Computed values

Within DFT (PBE), ordered NaI$_{0.25}$Cl$_{0.75}$ in P6$_3$/mmc is found to have a net magnetic moment of 0.0 μB/atom. Ni$_5$CeAs$_3$ in Cmcm was studied in r2SCAN meta-GGA, where its volume equals 15 Å³/atom. NbLi$_3$O$_4$ in P6$_3$mc was studied in r2SCAN meta-GGA, where its density equals 3.32 g/cm³, its energy above competing phases equals 20 meV/atom and its cohesive energy equals 5.42 eV/atom. TaI$_3$Br in P-1 was studied in r2SCAN+rVV10, where its formation energy equals -0.7 eV/atom. Ga$_5$FeLu in P4/mmm (treated as non-magnetic) was studied in r2SCAN meta-GGA, where its volume equals 16 Å³/atom. Li$_{17}$PO$_7$ in I4mm was studied in r2SCAN meta-GGA, where its net magnetic moment equals 0.0 μB/atom. Within r2SCAN meta-GGA, USbS in P4/nmm (remark: the magnetic order is undecided) is found to have a net magnetic moment of 0.9 μB/atom. BiPt$_2$Ca$_2$ in C2/c was studied in r2SCAN meta-GGA, where its formation energy equals -0.9 eV/atom. Within r2SCAN meta-GGA, W$_4$LuN in I4/mmm is found to have a shear modulus of 141 GPa and a Young's modulus of 359 GPa. Within HSE06 hybrid DFT, WHgBa$_2$O$_6$ in I4/m is found to have a volume of 15 Å³/atom. Within rev-vdW-DF2, cubic TiCs$_2$I$_6$ is found to have a formation energy of -1.2 eV/atom. CaKAs in F-43m was studied in r2SCAN+rVV10, where its formation energy equals -0.7 eV/atom.